Calculated properties

PET-OMAD-S (machine-learned potential) run on SrRh6Sn3Bi in P-6m2 finished: GH = 49.04 GPa, E_Hill = 132.0 GPa, elastic constant C11 = 202.8 GPa, elastic constant C12 = 120.7 GPa, elastic constant C13 = 110.5 GPa, elastic constant C33 = 196.2 GPa
HSE12s run on As3Mg2PSn2 in Pm finished: theoretical band-gap energy = 0.3 eV
HSE06+D3(BJ) run on HfTe2 in P63mc, +1.6% biaxial strain in the (0001) plane finished: theoretical minimum direct band gap = 1.135 eV
revTPSS run on Ag3F7Zn2 in I4/mmm, at a pressure of 8 GPa finished: theoretical band-gap energy = 1.0 eV
PET-MAD-S 1.6 (machine-learned potential) run on Ge4Pd3Ru in Pm, ε_biax = +1% in the (001) plane finished: E_strain = 1.741 meV atom⁻¹, mean in-plane normal stress in the tension-positive convention = 1.734 GPa
PBEsol run on CdMgS2 in P3m1 finished: electron effective mass = 0.19 m0
r2SCAN+SOC run on UV2 in Fd-3m, +4.5% strain applied along the [001] axis finished: D(E) averaged from about 0.2 eV below to about 0.2 eV above EF = 1.855 states/eV per atom, E_strain = 16.22 meV atom⁻¹, σ (uniaxial, tension positive) = 6.804 GPa
rVV10 run on Fe2Ga2Se5 in P-3m1 (remark: not the ground state) finished: magnetization M = 0.7 μ_B/atom